{"compound": "W on Ga's site with added H near the interface of amorphous Al2O3 on β-Ga2O3(-201)", "system": "7.0 Å into the β-Ga2O3 from interface 1", "method": "DFT-HSE06", "remark": "one site in one model; the passivant doesn't stay bonded at the defect; its depth differs with its charge; this method missed its lab check", "A_iso(183W) of the atom with the highest spin population, q = +1 [MHz]": -145.4}